First-principles data

the CsCl-type IrAl(110) / one sheet of graphene / CsCl-type IrAl(110) junction, listed from the bottom up, matched at 4:10:4 surface cells, strained by up to 1.4%, each crystal's close-packed rows turned from the last one's by 6° then 6°, taking the sheet's zigzag rows by PBEsol + spin-orbit coupling + Landauer transport (remark: the same calculation in r2SCAN missed its lab check on sharp joins of pure metals; an idealized interface) => AR 268 fΩ m², mean probability of electron backscattering at the interface 98.7 %, Landauer conductance per unit cross-sectional area 0.003686 ×10¹⁵ S/m²
the (31-43) twin boundary in WC-type MoP by PBEsol + Landauer transport (remark: the same calculation in r2SCAN missed its lab check on pure metals' clean boundaries) => AR 1.84 fΩ m², mean probability of electron backscattering at the interface 55.9 %, Landauer conductance per unit cross-sectional area 0.3034 ×10¹⁵ S/m²